Calculated properties

Calculations on Sc$_4$GeN$_3$ (#194) (element: N) with r²SCAN, initial state alone yield a mean initial-state estimate of the N 1s binding energy of 396.14 eV and a range of the initial-state estimates of N 1s over the sites of 0.19 eV.